Calculated properties

Q: What does rev-vdW-DF2//r2SCAN+rVV10 give for the etch step (*Si)GeCl3 + Cl(g) → *Si• + GeCl4(g) (Cl• breaking the last Ge-Si back bond, from the Ge side; once the site has reacted with 2 Cl2; Ge in place of the reacting Si atom) on Si(100)-(2×1):Cl with one Cl on each dimer atom (1.18 nm² surface cell) (remark: not checked against measurements; includes the strain of a crowded layer; without the halogen atom's spin-orbit coupling)?
A: The pre-reaction adsorption energy, negative for a bound state is -0.48 eV and the overall reaction energy, separated reactants to separated products is -3.55 eV.

Task: estimate the PBEsol ΔSCF on r2SCAN+rVV10 geometries result for an O atom (in OS; bonded to S, and to Al and Ru of the surface) of reacted SOCl2 (split into OS (on Al and Ru) and 2 × Cl (on Al and Ru)) on pristine RuAl (110) facet (θ = 1.00 nm⁻²) (remark: not checked against measurements; other products may be lower).
Answer: O 1s core-level shift (CLS) from O bound to S in gas-phase SOCl$_2$ after conversion to the vacuum scale by adding the adsorbate-free surface's work function -4.01 eV

Q: What does LAK give for BaNi$_{12}$B$_6$ (R-3m) (DFT-r2SCAN optimised crystal structure)?
A: The a-axis ρ₀λ figure of merit in the constant-mean-free-path approximation is 14.6 ×10⁻¹⁶ Ω m², the resistivity–mean free path product for transport along c, constant-λ approximation is 18.8 ×10⁻¹⁶ Ω m² and the resistivity-mean free path product ρλ in the constant-λ approximation (from the orientationally averaged conductivity) is 15.8 ×10⁻¹⁶ Ω m².

Task: estimate the ωB97M-V//ωB97X-D3(BJ) result for gaseous Mo(O)Et⁻ (triplet, anion of: ethyloxomolybdenum) (remark: the singlet is spin-contaminated, so the true gap is probably about twice this; a ground state's spin is unsure).
Answer: electronic energy of the singlet state with respect to the triplet state 0.33 eV

Q: What does PBEsol on rescaled r2SCAN geometries give for cleavage through a sheet of V on Cu sites in the (111) plane of Cu (Fm-3m) (V coverage 4.52 atoms nm⁻² or 1 per 4 primitive 1×1 cells, no net cell charge, cleavage through a 2.06 Å interlayer gap) (remark: the same calculation in r2SCAN missed its lab check)?
A: The change in relaxed cleavage energy per vanadium atom (energy of segregation from the crystal to the cleaved surface, negative means embrittlement) is 0.17 eV and the relative change in relaxed work of separation with respect to the pure crystal is 3.7 %.

Q: What does GGA-PBEsol give for the ($\mathrm{V_{Ti}}$ + $\mathrm{Re_{Ti}}$) complex in osbornite (TiN) (at the energy minimum of the migration path) (remark: a rival form or path lies close; not checked against measurements)?
A: The Ω$_{rel}$ is -2.4 Å3.

Task: estimate the ωB97M-V//ωB97X-D3(BJ) result for gaseous CuCl2 (name: copper dichloride).
Answer: change in cation energy upon geometry optimization from the neutral structure (cation rearranges) -0.69 eV and ΔE$_{relax}$ (anion, neutral geometry → anion geometry) -0.05 eV

Task: estimate the DD-RSH-CAM result for $\mathrm{Zn_{i}}$ in wurtzite BeO (P6$_3$mc).
Answer: Zn–O nearest-neighbour bond length for charge +2 1.81 Å, Zn–O nearest-neighbour bond length for charge -2 1.89 Å, Zn–O nearest-neighbour bond length for charge -3 1.92 Å and Zn–O nearest-neighbour bond length for charge -4 1.93 Å

Q: What does RPBE give for a single Ru adatom on the hcp Ru (10-11) surface (ideal surface with the energetically preferred termination) (remark: not checked against measurements)?
A: The formation energy relative to the bulk is 0.71 eV.

Q: What does r²SCAN give for an added hydrogen atom in amorphous Pd$_{80}$Si$_{20}$ (one simulation cell, energetically preferred site, four Pd atoms at 1.78, 1.81, 1.85 and 1.87 Å, ZPE neglected) (remark: this method missed its lab check on diffusion barriers; a learned potential made the glass)?
A: The solution energy E$_{sol}$ at the lowest-energy site (per atom, referenced to H$_2$ gas) is -0.15 eV.

Task: estimate the r2SCAN on r2SCAN+rVV10 geometries result for a surface Ta atom (bonded to 10 Ta, and to O of the adsorbate; level with the adsorbate-free surface's top heavy atom; one of 2 alike) beside reacted EtOH (split into C2H5O (on Ta) and H (on Ta)) on pristine Ta(110) (θ = 0.81 nm⁻²) (remark: other products may be lower).
Answer: Ta Bader charge (ground state) 0.16 e, Bader charge of Ta with the core hole (hole charge included) -0.53 e and initial-state ΔBE(Ta 4f7/2) range across like atoms (max − min) 0.18 eV

Q: What does HSE06 give for an N vacancy in a TaN(001)-electrode stack of amorphous Al$_2$O$_3$ holding 4.8 more O per nm² (6-fold Ta-coordinated site in the electrode, 4.4 Å from interface 1, 8.0×10¹³ cm⁻²) (remark: one site in one model; only its sign was checked against measurements)?
A: The shift of the metal/oxide barrier for electrons (positive toward higher effective work function) is 0.12 eV.

Q: What does HSE06 give for the ($\mathrm{V_{O}}$ + $\mathrm{V_{O}}$) complex in monoclinic HfO$_2$ (charge -3, spin 1/2, on the O site with 4 Hf at a mean 2.20 Å and the O site with 4 Hf at a mean 2.20 Å, about Ci symmetry, nucleus: Hf with 5 O at 2.09 to 2.38 Å, 3.17 Å from the atom with the most spin, mean of 2 alike) (remark: hardly checked against measurements for such a metal; the orbital term is left out, and may be large; the isotropic part lacks core polarization)?
A: The hafnium-177 hyperfine interaction tensor eigenvalue closest to zero is 42.2 MHz, the principal component of A(¹⁷⁷Hf) with the second-largest magnitude is 52.8 MHz and the ¹⁷⁷Hf principal hyperfine coupling constant (largest in magnitude) is 57.5 MHz.

Task: estimate the transition-state theory on r2SCAN+rVV10 result for the etch step (*Ge)(*Si)(*SiCl)GeCl + HCl(g) → (*Si)(*SiCl)GeCl2 + *GeH (HCl breaking the Ge-Ge back bond) on Si0.5Ge0.5(100)-(2×1), with one Cl on each dimer atom (at the Ge that starts bonded to Cl at 2.16, Si at 2.40, Si at 2.47 and Ge at 2.44 Å, whose 2.44 Å bond breaks, 1.22 nm² cell) (remark: this method missed its lab check on barriers; a lower path may exist; one random arrangement of the alloy).
Answer: log10 of the reaction rate per free site in s⁻¹ from the gas phase at 1 Torr and 25 °C -25.3, log10 of the reaction rate per free site in s⁻¹ from the gas phase at 1 Torr and 250 °C -13.3, log10 of the reaction rate per free site in s⁻¹ from the gas phase at 1 Torr and 600 °C -6.8, log₁₀ of the surface reaction rate constant k (s⁻¹) from the adsorbed state at 25 °C -19.0 and log₁₀ of the surface reaction rate constant k (s⁻¹) from the adsorbed state at 250 °C -6.1

Q: What does RPBE give for Cu impurity at the Σ9 (221)[1-10] symmetric tilt grain boundary in body-centered cubic Mo (one impurity atom per 0.89 nm²) (remark: only its sign in r2SCAN was checked against measurements)?
A: The free-surface minus interface segregation energy per solute atom (Rice-Wang, negative = embrittling), with the most stable site on either fracture surface is -0.29 eV.

Task: estimate the ωB97M-V/SMD//B3LYP-D4 with no outer waters result for [Sn(NH$_3$)$_2$(H$_2$O)$_2$]2+ in water (distorted seesaw, singlet).
Answer: E(HOMO) -9.950 eV, LUMO level (possibly a diffuse orbital) 0.578 eV, solvation energy ΔE$_{solv}$ in implicit solvent -905.9 kJ/mol and electric dipole moment with respect to the center of mass 6.44 D

Task: estimate the scalar-relativistic r2SCAN result for the Zn–Tl pair (neutral atoms, isolated) (lowest state found, E(AB) − E(A) − E(B)) (remark: not checked against measurements).
Answer: energy relative to the separated atoms at R = 0.35 Å 8464.4 eV, energy relative to the separated atoms at R = 0.4 Å 5806.6 eV, energy relative to the separated atoms at R = 0.45 Å 4108.5 eV, energy relative to the separated atoms at R = 0.5 Å 2950.3 eV, energy relative to the separated atoms at R = 0.6 Å 1553.9 eV and energy relative to the separated atoms at R = 0.7 Å 869.8 eV

Task: estimate the RPBE result for $\mathrm{Ir_{Al}}$ in alpha-Al (remark: the same calculation in PBEsol missed its lab check).
Answer: elastic dipole P, with P$_{ij}$ = P δ$_{ij}$ (positive for expansion of the host) -4.9 eV

Q: What does r2SCAN+rVV10 give for the reaction F* + HfCp(NMe2)3 → NMe2* + Hf(C5H5)F(NMe2)2 (HfCp(NMe2)3 = (cyclopentadienyl)tris(dimethylamido)hafnium) on a-SiO$_2$ (F coverage: 4.1 nm⁻²) (1.45 nm² supercell) (remark: one patch of a glass that a learned potential made; the slab has a lower form)?
A: The Hf–F separation at the saddle point for the bond that forms is 2.00 Å, the N–Si separation at the saddle point for the bond that forms is 1.73 Å, the F–Si separation at the saddle point for the bond that breaks is 2.15 Å, the Hf–N separation at the saddle point for the bond that breaks is 3.16 Å, the lower limit of the transition-state imaginary frequency is 39 cm-1 and the ΔZPE‡ relative to the separated reactants is 0.11 eV.

Q: What does optB88-vdW//r2SCAN+rVV10 give for the reaction [C2H5O]* + MoF6 → F* + [C2H5O]MoF5 at a full inhibitor layer of ethanol (bound by EtOH + OH* → C2H5O* + H2O; 5.4 per nm²) on amorphous Al2O3 with 7.2 OH per nm² (1.11 nm² cell) (remark: not checked against measurements; a higher saddle may lie on the way; from a constrained structure, not a true saddle; one patch of a glass that a learned potential made; the slab has a lower form)?
A: The E$_{TS}$ relative to the separated reactants is -0.49 eV and the energy barrier with respect to the adsorbed state is 0.12 eV.

Task: estimate the HSE06 on r2SCAN geometries result for the P-4m2 phase of Si$_3$Ge with bismuth substituted for 2.08% of its silicon atoms (7.5×10²⁰ dopants per cm³) (ordered alloy, periodic array of neutral dopants, site beside 2 Si and 2 Ge, at the undoped r2SCAN lattice, site symmetry mm2, no spin-orbit coupling) (remark: this method missed its lab check; another form is close in energy, and other methods may prefer it; the sampled k-points may miss some valleys).
Answer: Fermi energy referenced to the VBM 1.214 eV, electron conductivity effective mass 0.432 m0 and bare plasma energy 1.55 eV

Q: What does HSE06 on r2SCAN geometries give for an O atom (bonded to 3 In and 1 Zn; 2.91 Å from the defect) at an O vacancy holding one H (charge +1; as H on metal; the missing O was bonded to 1 In and 2 Ga; nearest metals Ga at 2.1 Å, Ga at 2.4 Å, In at 2.7 Å, Zn at 3.2 Å and Zn at 3.2 Å) in amorphous In-Ga-Zn-O (In:Ga:Zn = 2:1:2) (remark: such values missed their lab check; a learned potential made the glass)?
A: The C_Q(¹⁷O) is 2.31 MHz.

Q: What does r2SCAN ΔSCF on r2SCAN+rVV10 geometries give for a C atom (in C6H15O3Si; bonded to 3 H and C; one of 3 alike) of the adsorbed product of the step N-H* + Si(OEt)4 → N-Si(OEt)3* + EtOH on β-Si$_3$N$_4$(0001) surface with 6.0 NH$_2$ and 6.0 NH groups per nm² (θ = 0.67 nm⁻²) (remark: its lab check passed, but had no case like this; the product may have lower forms)?
A: The C 1s BE (vs. E$_{vac}$ of the adsorbate-free surface, one-point calibration to experiment) is 289.33 eV.

Task: estimate the r2SCAN+rVV10 result for tetragonal (P42/nmc) HfO2 with Ca on 9.38% of the cation sites and compensating vacancies on 4.69% of the O sites (stress-free, one quasi-random Hf29Ca3O61 cell) (remark: this method missed its lab check; the tetragonal cell is distorted, and is tetragonal only on average; the cell is held, and may deform if free; nearer to cubic than to tetragonal).
Answer: mean static dielectric constant at fixed strain 23.9, smallest principal static relative permittivity, strain-clamped 20.5, intermediate principal clamped static permittivity ε^S 24.4 and largest principal static relative permittivity ε^S 26.8

Q: What does HISS + transition-state theory with r2SCAN prefactors give for H_i defect in amorphous In-Ga oxide, cation ratio In:Ga = 2:1 (mean across samples) (remark: a learned potential made the glass; the activation energy is too high, to judge by measurements)?
A: The E$_a$(D) of the defect (q = +1, 100–400 °C) is 1.41 eV.

Q: What does r²SCAN give for an In atom (bonded to 5 O and 1 H; to 5 O without the defect; 2.13 Å from the defect) at an O vacancy holding two H (charge +2; as one H on metal and a hydroxyl; the missing O was bonded to 4 In; nearest metals In at 2.1 Å, In at 2.2 Å, In at 2.3 Å, In at 2.3 Å and In at 3.4 Å) in amorphous In-Ga-Zn-O (In:Ga:Zn = 10:1:1) (remark: such values missed their lab check, which had only other elements; a learned potential made the glass)?
A: The indium-115 quadrupolar coupling C_Q is 255 MHz and the EFG asymmetry parameter η is 0.71.

Q: What does binary-encounter-Bethe (BEB) theory on Hartree-Fock orbitals with an ωB97M-V threshold give for gaseous TaF(OH) (name: fluoro(hydroxo)tantalum) (remark: not checked against measurements; Hartree-Fock's electronic state may differ from DFT's; a ground state's spin is unsure)?
A: The electron-impact ionization rate constant (Maxwellian EEDF, T$_e$ = 2 eV) is 6.2e-16 m³/s, the electron-impact ionization rate constant (Maxwellian EEDF, T$_e$ = 3 eV) is 3.3e-15 m³/s, the electron-impact ionization rate constant (Maxwellian EEDF, T$_e$ = 5 eV) is 1.5e-14 m³/s and the electron-impact ionization rate constant (Maxwellian EEDF, T$_e$ = 10 eV) is 6.3e-14 m³/s.

Task: estimate the r2SCAN-D4//ωB97X-D3(BJ) result for the gas-phase dissociative ionization e⁻ + SnMe2F → SnMe2 + F⁺ + 2 e⁻ (remark: not checked against measurements).
Answer: reaction threshold energy from thermochemistry at 0 K 21.74 eV

Task: estimate the CCSD(T)//ωB97X-D3(BJ) result for the gas-phase dissociative ionization e⁻ + FeO(OH)2 → Fe(OH)2 + O⁺ + 2 e⁻ (remark: not checked against measurements; a large triples correction).
Answer: reaction threshold energy from thermochemistry at 0 K 16.52 eV

Q: What does HSE06 give for Hf_Ga with added H near the a-HfO$_2$/a-InGaZnO$_4$ interface (in the amorphous InGaZnO$_4$, 2.9 Å away from interface 1) (remark: one site in one model; not checked against measurements)?
A: The E$_b$ (positive if bound) vs. interstitial H 5.8 Å into amorphous InGaZnO$_4$, E$_F$ at the valence band maximum of amorphous InGaZnO$_4$ is -0.38 eV, the binding energy (positive if bound) relative to interstitial H 5.8 Å into the amorphous InGaZnO$_4$, Fermi level at mid-gap of amorphous InGaZnO$_4$ is -0.38 eV and the binding energy (positive if bound) relative to interstitial H 5.8 Å into the amorphous InGaZnO$_4$, Fermi level at the CBM of amorphous InGaZnO$_4$ is -0.38 eV.

Q: What does r2SCAN + harmonic transition-state theory give for $\mathrm{H_{i}}$ migration in TiAl$_3$ (I4/mmm) (along [001], the slowest diffusion direction, tunneling neglected) (remark: not checked against measurements)?
A: The log10 diffusivity (m²/s, T = 100 °C) is -18.4, the log10 diffusivity (m²/s, T = 400 °C) is -12.4, the log10 diffusivity (m²/s, T = 800 °C) is -9.8, the activation energy for diffusion from the Arrhenius slope at 400 °C is 0.97 eV and the log₁₀ of the diffusivity prefactor in m²/s at 400 °C is -5.2.

Task: estimate the ωB97M-V//ωB97X-D3(BJ) result for gaseous W(NtBu)2(NMe2)2 (name: bis(tert-butylimido)bis(dimethylamido)tungsten (BTBMW)).
Answer: W 5d AO contribution to the excess-electron MO (optimized anion) 62 %, N 2p AO contribution to the excess-electron MO (optimized anion) 19 %, W 6s AO contribution to the excess-electron MO (optimized anion) 7 % and rms radius of the anion orbital holding the extra electron after geometry relaxation 1.8 Å